Computed values

* L10 MnAl: PBEsol+DMFT maximum dynamically screened moment of a d shell in the paramagnetic state 2.509 μ_B, maximum instantaneous local moment of a d shell 2.934 μ_B
* Mn1 Na1 O2 (P2/c): PBEsol+DMFT maximum dynamically screened moment of a d shell in the paramagnetic state 3.885 μ_B, maximum instantaneous local moment of a d shell 3.966 μ_B
* Nb2 Pd1 (Fmmm): PBEsol+DMFT maximum dynamically screened moment of a d shell in the paramagnetic state 0.069 μ_B, maximum instantaneous local moment of a d shell 1.744 μ_B, m*/m_band 1.107
* MoCl6 (R-3), at 8 GPa: PBEsol+DMFT maximum dynamically screened moment of a d shell in the paramagnetic state 0.000 μ_B, maximum instantaneous local moment of a d shell 1.708 μ_B
* Au4 Pd3 (I4/mmm), fixed Au4Cu3 cell: PBEsol+DMFT maximum dynamically screened moment of a d shell in the paramagnetic state 0.046 μ_B, maximum instantaneous local moment of a d shell 0.636 μ_B, m*/m_band 1.044
* WMoN2 (P3m1): PBEsol+DMFT maximum dynamically screened moment of a d shell in the paramagnetic state 0.123 μ_B, maximum instantaneous local moment of a d shell 1.750 μ_B, m*/m_band 1.070
* MgLaRhSi2 (I-4m2): PBEsol+DMFT maximum dynamically screened moment of a d shell in the paramagnetic state 0.034 μ_B, maximum instantaneous local moment of a d shell 1.140 μ_B, m*/m_band 1.043
* B4 Fe1 (Immm): PBEsol+DMFT maximum dynamically screened moment of a d shell in the paramagnetic state 0.000 μ_B, maximum instantaneous local moment of a d shell 1.566 μ_B, m*/m_band 1.089
* C6 Cr1 Ta2 Ti2 V1 (C2): PBEsol+DMFT maximum dynamically screened moment of a d shell in the paramagnetic state 0.987 μ_B, maximum instantaneous local moment of a d shell 2.155 μ_B, m*/m_band 1.574
* Co1 Ir1 W2 (I4/mmm): PBEsol+DMFT maximum dynamically screened moment of a d shell in the paramagnetic state 0.089 μ_B, maximum instantaneous local moment of a d shell 1.453 μ_B, m*/m_band 1.128
* Fe1 Mn2 Ni9 (P-3m1): PBEsol+DMFT maximum dynamically screened moment of a d shell in the paramagnetic state 3.483 μ_B, maximum instantaneous local moment of a d shell 3.652 μ_B
* Mn1 Pt1 Rh1 Zn1 (F-43m): PBEsol+DMFT maximum dynamically screened moment of a d shell in the paramagnetic state 3.891 μ_B, maximum instantaneous local moment of a d shell 4.001 μ_B
* L12 NbRh3: PBEsol+DMFT maximum dynamically screened moment of a d shell in the paramagnetic state 0.064 μ_B, maximum instantaneous local moment of a d shell 1.702 μ_B, m*/m_band 1.149
* Si2 V1 W1 (P-6m2): PBEsol+DMFT maximum dynamically screened moment of a d shell in the paramagnetic state 0.263 μ_B, maximum instantaneous local moment of a d shell 1.896 μ_B, m*/m_band 1.198
* P1 Pd5 Si1 (P4/mmm): PBEsol+DMFT maximum dynamically screened moment of a d shell in the paramagnetic state 0.017 μ_B, maximum instantaneous local moment of a d shell 0.760 μ_B, m*/m_band 1.033
* Ni2 Ta3 (I4/mmm): PBEsol+DMFT maximum dynamically screened moment of a d shell in the paramagnetic state 0.043 μ_B, maximum instantaneous local moment of a d shell 1.042 μ_B, m*/m_band 1.082